First-principles data

Cd3GaIn2P3Se3 (space group Cm), biaxially strained by -0.8% in the (010) plane / r²SCAN / lowest optical phonon at the zone centre (negative if imaginary): 43.94 cm⁻¹
F6LiRhSr (space group P312) / GGA-PBEsol / volume: 14 Å³/atom